initially bare Ru(0001), after adsorbing 1.3 Br per nm², reaction Br(g) → Br(surface), 0.76 nm² cell by rev-vdW-DF2//r2SCAN+rVV10 (remark: r2SCAN+rVV10 missed its lab check) -> ΔEr averaged over coverage from 0 to this value -3.72 eV
the reactant complex of the gas-phase reaction C6H5NH2 + cyclo[OSiH2OSiH2] → C6H5NHSiH2OSiH2OH, singlet; second reactant: a molecular model of a siloxane ring of two Si; surface modeled: silica by ωB97M-V//ωB97X-D3(BJ) (remark: not checked against measurements) -> enthalpy change from the free reactants at 298 K -38.5 kJ mol⁻¹
LiAl (lithium aluminide) (Fd-3m, cubic), V_Li-V_Al divacancy by RPBE + transition-state theory with r2SCAN vibrations (remark: the same calculation in r2SCAN missed its lab check on diffusion in compounds; its lowest form is 2 × Li vacancy plus Li on Al's site; a lower path may exist) -> log10 Dd (Dd in cm²/s, diffusivity of the defect itself, T = 300 °C) -12.0
surface reaction CH3CCH_ads → CH3CC_ads + H_ads on CoAl(110), Al/Co termination by rev-vdW-DF2 -> TS C···H distance (bond cleavage) 1.55 Å, ν_imag of the transition state (magnitude, slab frozen) 802 cm^-1, net charge on the adsorbate at the saddle point (Bader partitioning) -0.87 e, ΔE_ZPE‡ for the forward reaction -0.16 eV
gaseous GaH(OMe), name: hydrido(methoxo)gallium by ωB97M-V without VV10//ωB97X-D3(BJ) -> dipole moment 1.30 D
3C-silicon carbide (F-43m, cubic), Pd interstitial, under the most favourable growth conditions for the dopant, Δμ_Pd = -0.73 eV relative to the elemental phase by r2SCAN with HSE06 band edges (remark: a lower state may be missing; not checked against measurements) -> E_f(q = +2, EF = E_VBM) 6.89 eV, E_f(q = +1, EF = E_VBM) 7.34 eV, E_f(q = 0, EF = E_VBM) 8.47 eV, formation energy (EF = Eg/2) 8.45 eV
the reaction cyclo[CH2CH2CH2CH2CH]* → cyclo[CH2CH2CH2CHCH]* + H* on N-terminated ε-TaN(10-11) by harmonic transition-state theory on r2SCAN+rVV10//rev-vdW-DF2 (remark: the same calculation in rev-vdW-DF2 missed its lab check on barriers) -> log₁₀ of the forward rate constant kf (s⁻¹) at 200 °C 10.2, log₁₀ of the forward rate constant kf (s⁻¹) at 300 °C 10.8, log₁₀ of the forward rate constant kf (s⁻¹) at 400 °C 11.2, log10 of the backward rate constant in site⁻¹ s⁻¹ at 300 °C and unit coverages 2.7
a-In-Zn-O (cation ratio In:Zn = 1:3), Zn atom (bonded to 5 O at 1.94 to 2.47 Å), defect-free quenched configuration #3 by r²SCAN (remark: such values missed their lab check; a learned potential made the glass) -> ⁶⁷Zn NQCC (C_Q) -15.4 MHz, η (EFG) 0.06
Ni/Si-terminated NiSi(111) with one Ni atom 0.3 Å below the surface replaced by B, crystal axes b, a, c in order of increasing length by rev-vdW-DF2 -> height of the boron atom over the uppermost atoms of the pristine surface -0.52 Å, distance of B from the ideal lattice position 0.43 Å, B–Si NN distance 2.07 Å, B–Ni NN distance 2.27 Å, QTAIM charge of B -1.20 e, maximum displacement of the host atoms 0.55 Å
Ni2Si (dinickel silicide) (Pnma, orthorhombic), substitutional P on the Si site by LAK + defect scattering theory (remark: not checked against measurements) -> Tr(Δρ0)/(3c) (c → 0) 4.29 μΩ cm per at.%
Hf0.5Zr0.5O2:Gd (Pca2₁, 6.25% cation-site substitution, 1.56% of O sites vacant for charge balance), in-plane lattice fixed to the polar phase's (111) plane at +3% biaxial strain, most stable orientation of this phase, one Hf15Zr15Gd2O63 special quasirandom structure by HSE06 on r2SCAN+rVV10 geometries (remark: not checked against measurements; 4f levels left out) -> computed band gap Eg (counting any defect levels) 5.0 eV
porous OSG (SiCOH) network of composition Si27C18O45H54 with three Si atoms for every two methyl groups, reaction Si-CH3 + NH3 → Si-NH2 + CH4 of one molecule with one Si-CH3 bond, attack on Si bonded to 3 O and 1 C, cleaving one 1.84 Å bond to C that carries 3 H and 1 Si, at 109°, 112° and 112° to that bond, site chosen for low TS energy by PBE0-D3(BJ) on r2SCAN+rVV10 geometries (remark: not checked against measurements; the glass is a bond-switching model) -> pre-reactive complex energy relative to the separated reactants (free molecule and empty glass) -0.30 eV
free-standing Hf0.5Zr0.5O2 slab (parent phase: polar orthorhombic Pca21, orientation: (100), cation layers: 6), [001] polar axis, Hf and Zr on alternating atomic planes, NH3 adsorbed on both surfaces at 2 per 26 Å² each by one-shot HSE06 on r2SCAN+rVV10 orbitals and geometries (remark: not checked against measurements; the lowest empty level may be a vacuum state; sensitive to the arrangement of H; the k-mesh can miss a band edge) -> electron affinity E_vac − EC on the side with positive bound polarization charge 0.58 eV, electron affinity E_vac − EC on the side with negative bound polarization charge 1.30 eV, computed band gap Eg (counting any surface states) 3.7 eV
bare monoclinic HfO2(001), Ti atom (in Cl3Ti; bonded to 3 Cl, and to 2 O of the surface) of reacted TiCl4 (split into Cl3Ti (on Hf and O) and Cl (on Hf)), coverage 0.95 per nm² by HSE06 ΔSCF on r2SCAN+rVV10 geometries (remark: not checked against measurements; the surface is metastable, as it has a lower form; other products may be lower; less sure, as electrons probably drifted into a level that the hole pulls down; less sure for a transition metal in a compound) -> ΔBE(Ti 2p3/2) vs. gas-phase TiCl4 (reference Ti bonded to 4 Cl) -1.49 eV
ligand dissociation Ni(CH3CH(CH3)NCHCHNC(CH3)CH3)* → Ni* + CH3CH(CH3)NCHCHNC(CH3)CH3* on the mixed Al/Ni-terminated (110) face of NiAl by RPBE//rev-vdW-DF2 (remark: an earlier saddle may be higher; the saddle is mainly another motion than the bond's breaking) -> forward barrier Ea,fwd, referenced to the adsorbed reactant 1.08 eV
single Fe atom on freestanding 1H-MoS2 monolayer with two adjacent S vacancies in the top S layer by RPBE on r2SCAN+rVV10 geometries (remark: the same calculation in r2SCAN+rVV10 missed its lab check) -> E_bind at the most favourable binding site, free-atom reference, positive when bound 3.34 eV, saddle-point energy for permeation relative to the free atom -0.46 eV, energy of the most strongly bound site measured from the adatom state on the pristine sheet -1.77 eV, transition-state energy of through-layer migration, adatom on the pristine layer as reference 1.11 eV